Simulation summary

transition-state theory on r2SCAN+rVV10 gives the reaction O-H* + Hf(MeCp)2Me2 → O-Hf(MeCp)Me2* + MeCpH (Hf(MeCp)2Me2 = dimethylbis(methylcyclopentadienyl)hafnium) at a full inhibitor layer of (dimethylamino)trimethylsilane (bound by SiMe3(NMe2) + H* → SiC3H9* + C2H7N; 2.5 per nm²) on amorphous HfO2 with 6.7 OH per nm² (1.19 nm² cell, gas at 10 Pa) (remark: not checked against measurements; from a constrained structure, not a true saddle; one patch of a glass that a learned potential made; the final products' energy is unknown; with estimated vibrations) a log10 of the net rate per site in s⁻¹ at 150 °C, ignoring competing reactions of -39.5, a log10 of the net rate per site in s⁻¹ at 250 °C, ignoring competing reactions of -32.5 and a log10 of the net rate per site in s⁻¹ at 350 °C, ignoring competing reactions of -27.7.
LAK + defect scattering theory gives interstitial N (Nᵢ) in Rh [Fm-3m] a Δρ0/c in the dilute limit of 2.15 μΩ cm per at.%.
HSE06 on r2SCAN geometries gives an In atom (bonded to 4 O; 3.71 Å from the defect) at an O vacancy holding one H (charge +1; as H on metal; the missing O was bonded to 3 In; nearest metals In at 2.1 Å, In at 2.3 Å, In at 2.5 Å, In at 3.1 Å and In at 3.2 Å) in amorphous In-Zn-O with In:Zn = 5:1 (remark: such values missed their lab check, which had only other elements; a learned potential made the glass) a ¹¹⁵In NQCC (C_Q) of -155 MHz.
transition-state theory on rev-vdW-DF2//r2SCAN+rVV10 gives the reaction O-[C3H9Si]* + HfCl4 → O-HfCl3* + [C3H9Si]Cl at a full inhibitor layer of (dimethylamino)trimethylsilane (bound by SiMe3(NMe2) + H* → SiC3H9* + C2H7N; 3.0 per nm²) on hydroxylated m-ZrO₂(-111) with 4.5 bridging OH/nm² (10 Pa gas pressure, 1.33 nm² cell) (remark: not checked against measurements; from a constrained structure, not a true saddle; the top may be a constrained point on the way into the layer; with estimated vibrations) a log10 of the net rate per site in s⁻¹ at 150 °C, ignoring competing reactions of -9.7, a log10 of the net rate per site in s⁻¹ at 250 °C, ignoring competing reactions of -7.8 and a log10 of the net rate per site in s⁻¹ at 350 °C, ignoring competing reactions of -6.5.